DFT results

Formula; Space group; System; Theory; Result
ordered AgFeRh₄Al₁.₅Ga₀.₅; I4/mmm, tetragonal; -; hybrid DFT (HSE06); theoretical Eg 0.00 eV
ordered Hf₀.₅Ti₀.₅NiCuGa; P4̄m2, tetragonal; neutral antisite hafnium on the copper sublattice, 32-atom supercell; DFT (r2SCAN); D(E) averaged from about 0.4 eV below to about 0.4 eV above EF 0.414 states/eV per atom